trigonal GeSb₄Te₇; r2SCAN+rVV10; density 6.35 g/cm³; energy above competing phases 5 meV/atom; cohesive energy 2.85 eV/atom; vs measured: density 6.503 g/cm³ (trigonal, calculated from lattice parameters)